compound	symmetry	method	work function Φ [eV]
Co₈Ge(301) surface	I4/mmm, #139	r2SCAN	4.9